We ran r2SCAN+rVV10 on the band of the Mo-O stretch of O bonded to Mo (one mode per cell) at the reacting site after the step O-H* + MoOCl4 → O-MoOCl3* + HCl on (101) surface of α-cristobalite SiO2 with 4.9 Q³ silanols/nm² (1.6 nm² cell) (remark: the product may have lower forms) and found that its average bond length for the stretching mode is 1.652 Å and its Cartesian interatomic force constant along the bond is 55.6 eV/Å².